Simulation summary

Compound & Space group & System & Theory & Remark & Result & observed \\
\hline
PbLuCuSe$_{3}$ & No. 63 & - & HSE06 & - & calculated E$_{g}$^dir 2.15 eV; D$_{calc}$ 7.97 g/cm3; energy relative to competing phases 1 meV per atom & PbLuCuSe3 (orthorhombic): density = 8.09 g/cm³ (calculated from X-ray cell) \\
Sr$_{4}$Bi$_{2}$O & No. 107 & - & HSE06 & - & calculated E$_{g}$^dir 1.60 eV & - \\
α-NaVO$_{2}$ & - & - & r2SCAN & - & calculated E$_{g}$^dir 0.61 eV & - \\
ordered KMg$_{0.5}$Cd$_{0.5}$Br$_{3}$ & No. 14 & - & r2SCAN & - & calculated E$_{g}$^dir 3.82 eV & - \\
Tl$_{2}$Ag$_{3}$InTe$_{4}$ & No. 31 & - & r²SCAN+rVV10 & - & calculated E$_{g}$^dir 0.59 eV & - \\
BTON (BaTaO$_{2}$N) & No. 51 & spin-unpolarized & PBE & - & calculated E$_{g}$^dir 0.64 eV & - \\
EuZnIO$_{6}$ & No. 149 & - & r2SCAN & - & calculated E$_{g}$^dir 0.35 eV & - \\
Ba$_{2}$Mn$_{3}$As$_{3}$F & No. 166 & - & r²SCAN+rVV10 & - & calculated E$_{g}$^dir 1.21 eV & - \\
LiBeAsO$_{3}$ & No. 2 & - & HSE06 & - & calculated E$_{g}$^dir 5.77 eV; D$_{calc}$ 3.08 g/cm3; energy relative to competing phases 22 meV per atom & - \\
Ca(OH)Cl·5H$_{2}$O & No. 1 & - & r²SCAN+D3 & - & calculated E$_{g}$^dir 5.36 eV & - \\
BiNbO$_{3}$Se & No. 11 & - & PBE & - & calculated E$_{g}$^dir 1.68 eV & - \\
B-type promethia & - & - & r2SCAN & 4f levels left out & calculated E$_{g}$^dir 4.35 eV & - \\
Zn2B2O5 & Imm2 & - & HSE06 & - & calculated E$_{g}$^dir 4.99 eV & - \\
9R-barium manganese trioxide & - & - & HSE06 & - & calculated E$_{g}$^dir 3.62 eV & - \\
CsAgCl$_{2}$ & No. 33 & - & HSE06 & - & calculated E$_{g}$^dir 3.64 eV & - \\
chalcopyrite BeGeP$_{2}$ & - & - & r2SCAN & - & calculated E$_{g}$^dir 1.54 eV & - \\
Na$_{2}$MgFeF$_{6}$ & No. 12 & - & HSE06 & - & calculated E$_{g}$^dir 3.98 eV & - \\
NiGaO(PO$_{4}$) & No. 15 & - & HSE06 & - & calculated E$_{g}$^dir 5.18 eV & - \\
Sc$_{2}$(BO$_{3}$)F$_{3}$ & No. 155 & - & HSE06 & - & calculated E$_{g}$^dir 7.05 eV; D$_{calc}$ 3.34 g/cm3; energy relative to competing phases 22 meV per atom & - \\
Mg2SiO4 & P-3m1 & - & HSE06 & - & calculated E$_{g}$^dir 6.67 eV & Mg2SiO4 (forsterite, Pnma): band gap = 8.7 eV (300 K, normal-incidence specular reflectance) \\
HgSb$_{2}$Se$_{4}$ & No. 12 & - & HSE06 & - & calculated E$_{g}$^dir 1.18 eV & - \\
Na$_{2}$HgO$_{2}$ & No. 139 & - & HSE06 & - & calculated E$_{g}$^dir 2.99 eV & - \\
elpasolite Rb$_{2}$NaAlF$_{6}$ & - & - & HSE06 & - & calculated E$_{g}$^dir 9.48 eV & - \\
NaTiCl$_{5}$ & No. 1 & spin-unpolarized & r²SCAN+U & - & calculated E$_{g}$^dir 2.61 eV & - \\